We ran r2SCAN+D3(BJ) on a nanosheet of SnZrSe4 (Cmc21, #36) (1 ML) and found that its electron affinity (EA) is 4.1 eV.
When the (0 0 1) facet of aragonite (calcium carbonate) (7.9 Å thick) is calculated with DFT (PBEsol), the electron affinity (EA) is 0.9 eV.
When the (0001) facet of Ag2SrS2 (P-3m1, #164) (13.8 Å thick) is calculated with LAK, the electron affinity (EA) is 3.2 eV.
We ran HISS on a neutral vacancy on the Cl sublattice (VCl) in a sheet of aluminum oxide chloride (calculated in a cell of 24 atoms) (remark: doubtful) and found that its electron affinity (EA) is 4.0 eV.